Computed values

Q: What does PBEsol on HSE06 geometries give for the v_Ga defect in zinc-blende GaP (charge -2, spin 1/2, about C3v symmetry, nucleus: P with 4 Ga at 2.36 to 2.39 Å, 3.83 Å from the atom with the most spin, mean of 3 alike) (remark: the isotropic part lacks core polarization; in a test radical the isotropic part was over 25% off the all-electron value)?
A: The isotropic ³¹P hyperfine coupling constant is 37.3 MHz and the axial hyperfine parameter b of phosphorus-31 (with A∥ = a + 2b) is 16.3 MHz.